We ran harmonic transition-state theory on optB88-vdW//rev-vdW-DF2 on N–O bond scission of NO* to N* + O* over the Al termination of Al3Ta(110) (remark: the same calculation in rev-vdW-DF2 missed its lab check on barriers) and found that its log10 of the forward rate constant in s⁻¹ (200 °C) is 10.6, its log10 of the forward rate constant in s⁻¹ (300 °C) is 11.0, its log10 of the forward rate constant in s⁻¹ (400 °C) is 11.3 and its log10 of the backward rate constant in s⁻¹ (300 °C, per site at unit coverages) is -17.9. When the reaction AlH(CH3)2* → AlH(CH3)* + CH3* on Al/Rh-terminated RhAl(110) is calculated with harmonic transition-state theory on RPBE//rev-vdW-DF2 (remark: a bond is so stretched that an adsorbate may be little more than its pieces; only an estimate, as no saddle converged), the log10 of the forward rate constant in s⁻¹ (200 °C) is 7.9, the log10 of the forward rate constant in s⁻¹ (300 °C) is 8.6, the log10 of the forward rate constant in s⁻¹ (400 °C) is 9.1 and the log10 of the backward rate constant in s⁻¹ (300 °C, per site at unit coverages) is 8.6. When CH3CH(CH3)NC(CH3)O* → CH3CH(CH2)NC(CH3)O* + H* on Co(0001) is calculated with harmonic transition-state theory on r2SCAN+rVV10//rev-vdW-DF2 (remark: the same calculation in rev-vdW-DF2 missed its lab check on barriers), the log10 of the forward rate constant in s⁻¹ (200 °C) is 3.4, the log10 of the forward rate constant in s⁻¹ (300 °C) is 5.0, the log10 of the forward rate constant in s⁻¹ (400 °C) is 6.1 and the log10 of the backward rate constant in s⁻¹ (300 °C, per site at unit coverages) is 4.7. When breakdown of Ni(CH2CHCH2)(CH2CHCH) already adsorbed on nickel (111) into Ni(CH2CHCH2)* and CH2CHCH* is calculated with harmonic transition-state theory on RPBE//rev-vdW-DF2 (remark: the saddle has no imaginary mode on a rigid slab), the log10 of the forward rate constant in s⁻¹ (200 °C) is 4.6, the log10 of the forward rate constant in s⁻¹ (300 °C) is 5.9, the log10 of the forward rate constant in s⁻¹ (400 °C) is 6.8 and the log10 of the backward rate constant in s⁻¹ (300 °C, per site at unit coverages) is 6.6. We ran harmonic transition-state theory on r2SCAN+rVV10//rev-vdW-DF2 on CHCHCHCHCHCO* → CCHCHCHCHCO* + H* on Rh(111) (remark: the same calculation in rev-vdW-DF2 missed its lab check on barriers; the slab's lower magnetic state isn't used) and found that its log10 of the forward rate constant in s⁻¹ (200 °C) is 10.8, its log10 of the forward rate constant in s⁻¹ (300 °C) is 11.2, its log10 of the forward rate constant in s⁻¹ (400 °C) is 11.5 and its log10 of the backward rate constant in s⁻¹ (300 °C, per site at unit coverages) is 7.8. When the reaction Ru(C2H5)Cp(CO)2* → Ru(C2H5)Cp(CO)* + CO* on Ru(0001) precovered with 7.5 H per nm² (slab area 1.59 × 10⁻¹⁴ cm² per cell) is calculated with harmonic transition-state theory on rev-vdW-DF2 (remark: this method missed its lab check on clean surfaces' barriers; may be too fast, as any rise to the separated fragments isn't counted), the log10 of the forward rate constant in s⁻¹ (200 °C) is 12.7, the log10 of the forward rate constant in s⁻¹ (300 °C) is 12.9, the log10 of the forward rate constant in s⁻¹ (400 °C) is 13.0 and the log10 of the reaction probability per collision from the gas (300 °C, if the layer doesn't block it) is 0.0. When the reaction ZrCl4* + Si* → ZrCl3* + SiCl* on Si-terminated ZrSi2(021) (axes c < a < b) is calculated with harmonic transition-state theory on optB88-vdW//rev-vdW-DF2 (remark: the same calculation in rev-vdW-DF2 missed its lab check on barriers), the log10 of the forward rate constant in s⁻¹ (200 °C, per site at unit coverages) is 5.2, the log10 of the forward rate constant in s⁻¹ (300 °C, per site at unit coverages) is 6.5, the log10 of the forward rate constant in s⁻¹ (400 °C, per site at unit coverages) is 7.4 and the log10 of the backward rate constant in s⁻¹ (300 °C, per site at unit coverages) is 4.1. When the decomposition of adsorbed Al(CH3CH(CH2)CH3)3Cl to adsorbed Al(CH3CH(CH2)CH3)2Cl and adsorbed CH3CH(CH2)CH3 on Al3Ti(110) with Al termination is calculated with harmonic transition-state theory on optB88-vdW//rev-vdW-DF2 (remark: the same calculation in rev-vdW-DF2 missed its lab check on barriers; no saddle, as the path falls straight to the products), the log10 of the forward rate constant in s⁻¹ (200 °C) is 9.5, the log10 of the forward rate constant in s⁻¹ (300 °C) is 10.1, the log10 of the forward rate constant in s⁻¹ (400 °C) is 10.5 and the log10 of the backward rate constant in s⁻¹ (300 °C, per site at unit coverages) is 8.2. We ran harmonic transition-state theory on r2SCAN+rVV10//rev-vdW-DF2 on the dissociation of SiH2I* into SiHI* and H* on the Si-terminated TiSi(210) surface (lattice parameters b < c < a) (remark: the same calculation in rev-vdW-DF2 missed its lab check on barriers) and found that its log10 of the forward rate constant in s⁻¹ (200 °C) is 8.9, its log10 of the forward rate constant in s⁻¹ (300 °C) is 9.5, its log10 of the forward rate constant in s⁻¹ (400 °C) is 10.0 and its log10 of the backward rate constant in s⁻¹ (300 °C, per site at unit coverages) is 10.4. We ran harmonic transition-state theory on rev-vdW-DF2 on the reaction Ni(iPr-dad)2* → Ni(iPr-dad)* + iPr-dad* on Ni/Si-terminated NiSi(111) (iPr-dad: 1,4-diisopropyl-1,4-diazabutadiene) (remark: this method missed its lab check on barriers; the path may rise further; only an estimate, as no saddle converged) and found that its log10 of the forward rate constant in s⁻¹ (200 °C) is 8.4, its log10 of the forward rate constant in s⁻¹ (300 °C) is 9.0, its log10 of the forward rate constant in s⁻¹ (400 °C) is 9.5 and its log10 of the reaction probability per collision from the gas (300 °C) is 0.0. We ran harmonic transition-state theory on optB88-vdW//rev-vdW-DF2 on the reaction Si(CH3)(N(C(CH3)(NCH3))(CH3))* → Me-amd* + SiCH3* on Ir(111) (Me-amd: N,N'-dimethylacetamidinate) (remark: the same calculation in rev-vdW-DF2 missed its lab check on barriers) and found that its log10 of the forward rate constant in s⁻¹ (200 °C) is 10.8, its log10 of the forward rate constant in s⁻¹ (300 °C) is 11.2, its log10 of the forward rate constant in s⁻¹ (400 °C) is 11.5 and its log10 of the backward rate constant in s⁻¹ (300 °C, per site at unit coverages) is 6.9. When *CH3CH2CH3 → *CH3CH2CH2 + *H on NiSi2(111) (Si-terminated) is calculated with harmonic transition-state theory on optB88-vdW//rev-vdW-DF2 (remark: the same calculation in rev-vdW-DF2 missed its lab check on barriers), the log10 of the forward rate constant in s⁻¹ (200 °C) is -4.3, the log10 of the forward rate constant in s⁻¹ (300 °C) is -1.5, the log10 of the forward rate constant in s⁻¹ (400 °C) is 0.5, the log10 of the backward rate constant in s⁻¹ (300 °C, per site at unit coverages) is -4.4 and the log10 of the reaction probability per collision from the gas (300 °C) is -13.7. When *C2H5 → *CH3CH + *H on CoSi2(111) (Si-terminated) is calculated with harmonic transition-state theory on optB88-vdW//rev-vdW-DF2 (remark: the same calculation in rev-vdW-DF2 missed its lab check on barriers), the log10 of the forward rate constant in s⁻¹ (200 °C) is 5.5, the log10 of the forward rate constant in s⁻¹ (300 °C) is 6.7, the log10 of the forward rate constant in s⁻¹ (400 °C) is 7.6 and the log10 of the backward rate constant in s⁻¹ (300 °C, per site at unit coverages) is 9.7. We ran harmonic transition-state theory on RPBE//rev-vdW-DF2 on *CHNH2 → *NH2 + *CH on the Si-terminated (112) facet of tetragonal-phase WSi2 (remark: the surface itself rearranges) and found that its log10 of the forward rate constant in s⁻¹ (200 °C) is 6.0, its log10 of the forward rate constant in s⁻¹ (300 °C) is 7.2, its log10 of the forward rate constant in s⁻¹ (400 °C) is 8.0 and its log10 of the backward rate constant in s⁻¹ (300 °C, per site at unit coverages) is -6.8. When the elementary step Si2H6* + I* → SiH3SiH2* + HI* on Cu(111) is calculated with harmonic transition-state theory on r2SCAN+rVV10//rev-vdW-DF2 (remark: the same calculation in rev-vdW-DF2 missed its lab check on barriers; an adsorbate has partly split; close to its periodic image, so may depend on the cell's size; only an estimate, as no saddle converged), the log10 of the forward rate constant in s⁻¹ (200 °C, per site at unit coverages) is -4.7, the log10 of the forward rate constant in s⁻¹ (300 °C, per site at unit coverages) is -1.6 and the log10 of the forward rate constant in s⁻¹ (400 °C, per site at unit coverages) is 0.6. When the reaction Al(acac)(CH3)2* → Al(acac)(CH3)* + CH3* on Al/Co-terminated CoAl(110) (acac: acetylacetonate) is calculated with harmonic transition-state theory on optB88-vdW//rev-vdW-DF2 (remark: the same calculation in rev-vdW-DF2 missed its lab check on barriers; the program warned about an electronic state), the log10 of the forward rate constant in s⁻¹ (200 °C) is 11.5, the log10 of the forward rate constant in s⁻¹ (300 °C) is 11.8, the log10 of the forward rate constant in s⁻¹ (400 °C) is 12.1, the log10 of the backward rate constant in s⁻¹ (300 °C, per site at unit coverages) is 7.2 and the log10 of the reaction probability per collision from the gas (300 °C) is 0.0. When the reaction Sc(CH3CH(CH2)CH3)Br2* → ScBr2* + CH3CH(CH2)CH3* on Al/Sc-terminated Al3Sc(111) is calculated with harmonic transition-state theory on r2SCAN+rVV10//rev-vdW-DF2 (remark: the same calculation in rev-vdW-DF2 missed its lab check on barriers), the log10 of the forward rate constant in s⁻¹ (200 °C) is 8.2, the log10 of the forward rate constant in s⁻¹ (300 °C) is 8.9, the log10 of the forward rate constant in s⁻¹ (400 °C) is 9.4 and the log10 of the backward rate constant in s⁻¹ (300 °C, per site at unit coverages) is 10.6. When the reaction vtms* → Si(CH3)2(CHCH2)* + CH3* on Al-terminated θ-CuAl2(001) (vtms: vinyltrimethylsilane, SiC5H12) is calculated with harmonic transition-state theory on r2SCAN+rVV10//rev-vdW-DF2 (remark: the same calculation in rev-vdW-DF2 missed its lab check on barriers), the log10 of the forward rate constant in s⁻¹ (200 °C) is -7.8, the log10 of the forward rate constant in s⁻¹ (300 °C) is -4.2, the log10 of the forward rate constant in s⁻¹ (400 °C) is -1.7, the log10 of the backward rate constant in s⁻¹ (300 °C, per site at unit coverages) is -2.0 and the log10 of the reaction probability per collision from the gas (300 °C) is -7.7. We ran harmonic transition-state theory on rev-vdW-DF2 on the reaction CH2N* → CH2* + N* on Mo/N-terminated β-Mo2N(001) (remark: this method missed its lab check on barriers) and found that its log10 of the forward rate constant in s⁻¹ (200 °C) is 0.5, its log10 of the forward rate constant in s⁻¹ (300 °C) is 2.8, its log10 of the forward rate constant in s⁻¹ (400 °C) is 4.4 and its log10 of the backward rate constant in s⁻¹ (300 °C, per site at unit coverages) is -2.0. We ran harmonic transition-state theory on optB88-vdW//rev-vdW-DF2 on the reaction Al(Me-amd)(C2H5)* → Al(Me-amd)* + C2H5* on Al-terminated RuAl(100) (Me-amd: N,N'-dimethylacetamidinate) (remark: the same calculation in rev-vdW-DF2 missed its lab check on barriers) and found that its log10 of the forward rate constant in s⁻¹ (200 °C) is 0.1, its log10 of the forward rate constant in s⁻¹ (300 °C) is 2.4, its log10 of the forward rate constant in s⁻¹ (400 °C) is 4.1 and its log10 of the backward rate constant in s⁻¹ (300 °C, per site at unit coverages) is 4.5. We ran harmonic transition-state theory on optB88-vdW//rev-vdW-DF2 on the C2H4* → CH2CH* + H* step on the Si-terminated PtSi(011) slab (axes b < a < c) (remark: the same calculation in rev-vdW-DF2 missed its lab check on barriers) and found that its log10 of the forward rate constant in s⁻¹ (200 °C) is -4.0, its log10 of the forward rate constant in s⁻¹ (300 °C) is -1.0, its log10 of the forward rate constant in s⁻¹ (400 °C) is 1.1, its log10 of the backward rate constant in s⁻¹ (300 °C, per site at unit coverages) is 0.0 and its log10 of the reaction probability per collision from the gas (300 °C) is -3.2. We ran harmonic transition-state theory on rev-vdW-DF2 on the reaction Al(CH3)Cl(a) → Al(CH3)(a) + Cl(a) on Al-terminated γ-TiAl(110) (remark: this method missed its lab check on barriers) and found that its log10 of the forward rate constant in s⁻¹ (200 °C) is 11.1, its log10 of the forward rate constant in s⁻¹ (300 °C) is 11.4, its log10 of the forward rate constant in s⁻¹ (400 °C) is 11.6 and its log10 of the backward rate constant in s⁻¹ (300 °C, per site at unit coverages) is 12.0. When the surface dissociation step CHNH2* + * → CNH2* + H* on N/Ti-terminated TiN(100) is calculated with harmonic transition-state theory on RPBE//rev-vdW-DF2, the log10 of the forward rate constant in s⁻¹ (200 °C) is 0.5, the log10 of the forward rate constant in s⁻¹ (300 °C) is 2.8, the log10 of the forward rate constant in s⁻¹ (400 °C) is 4.5 and the log10 of the backward rate constant in s⁻¹ (300 °C, per site at unit coverages) is 10.8. We ran harmonic transition-state theory on RPBE//rev-vdW-DF2 on *CH3C → *CH2C + *H on NbSi2(10-12) (Si-terminated) (remark: the barrier may be too low, as DFT didn't follow the whole path) and found that its log10 of the forward rate constant in s⁻¹ (200 °C) is 3.5, its log10 of the forward rate constant in s⁻¹ (300 °C) is 5.1, its log10 of the forward rate constant in s⁻¹ (400 °C) is 6.3 and its log10 of the backward rate constant in s⁻¹ (300 °C, per site at unit coverages) is 6.6.